{"compound": "Cs₂Na₂HfS₄", "space_group": "C222, orthorhombic", "method": "PBEsol", "ΔE_f [eV per atom]": -1.34}
{"compound": "SnGe₄S₂Te₃", "space_group": "I4mm, tetragonal", "method": "PET-OMAD-S (machine-learned potential)", "average volume per atom [Å³ per atom]": 24.7}
{"compound": "InB₃N₄", "space_group": "Amm2, orthorhombic", "system": "(010)-plane biaxial strain: -0.75%", "method": "HSE06", "average volume per atom [Å³ per atom]": 9.6}
{"compound": "WRuCoAl", "space_group": "Pmmm", "method": "HSE06", "K_0 [GPa]": 240}
{"compound": "Na₂NiH₄", "space_group": "I4/mmm, tetragonal", "method": "LDA", "N(E) within ~0.2 eV of E_F [states/eV per atom]": 0.143}
{"compound": "SrCaNI", "space_group": "P-3m1, trigonal", "method": "PBEsol", "G_H [GPa]": 31.11, "polycrystalline Young's modulus (Hill) [GPa]": 77.58, "relative energy E_rel (reference: R-3m structure) [meV/atom]": -1.13, "VRH Poisson's ratio": 0.247, "polycrystalline longitudinal elastic wave velocity v_l [km/s]": 4.468}
{"compound": "Mg₂Cd₄Se₂S₃Te", "space_group": "Cm, monoclinic", "method": "PBEsol", "calculated bandgap energy [eV]": 0.80}
{"compound": "Cs₆H₄ClF", "space_group": "C2/m, monoclinic", "method": "PET-MAD-S 1.6 (machine-learned potential)", "ΔE_f [eV per atom]": -1.00}
{"compound": "Ca₂AuCu₄As₃", "space_group": "P-4m2, tetragonal", "system": "(001)-plane biaxial strain: +1.2%", "method": "PET-OMAD-S (machine-learned potential)", "strain energy per atom [meV/atom]": 1.348, "mean in-plane normal stress in the tension-positive convention [GPa]": 1.022}
{"compound": "CsLi₂Br₃", "space_group": "P-4m2, tetragonal", "method": "r2SCAN-L", "ΔE_f [eV per atom]": -1.85}
{"compound": "B₅P₂BiSb₂", "space_group": "R3m, rhombohedral", "method": "HSE06", "calculated minimum direct band gap [eV]": 0.887}
{"compound": "MnIr₄CuGa₂", "space_group": "P4/mmm, tetragonal", "method": "LDA", "remark": "not the ground state", "ΔE_f [eV per atom]": -0.18}
{"compound": "C₇H₆N₂", "space_group": "P2₁, monoclinic", "method": "SCAN+rVV10", "effective mass of electrons [m0]": 2.81}
{"compound": "NiAl3", "space_group": "Pmmm", "method": "r2SCAN", "longest Ni–neighbour distance in the first coordination sphere [Å]": 2.765}
{"compound": "CoNi₅", "space_group": "C2/m, monoclinic", "system": "(001)-plane biaxial strain: -2%", "method": "PBEsol", "longest Ni–neighbour distance in the first coordination sphere [Å]": 2.455, "strain perpendicular to the (001) plane [%]": 1.174}
{"compound": "CsNa₂Bi", "space_group": "Fm-3m, cubic", "system": "using the CsNa₂Sb cell parameters", "method": "HSEsol", "calculated minimum direct band gap [eV]": 0.792, "hole effective mass (harmonic mean over directions) [m0]": 0.157}